## bare tungsten(110), MoOCl4 adsorbed on a full inhibitor layer of butylphosphonic acid (bound by BuPO3H2 → PC4H10O3* + ½ H2; 5.4 per nm²), 1.48 nm² periodic slab model
r²SCAN+rVV10 results
remark: the adsorbed precursor is ionized, so this holds only at about one per cell
d$_{min}$(Cl_molecule–H_inhibitor): 2.55 angstrom
precursor Mo height relative to the top of the undisturbed layer (highest heavy atom): 0.7 angstrom
Q$_{Bader}$(adsorbate): -0.88 e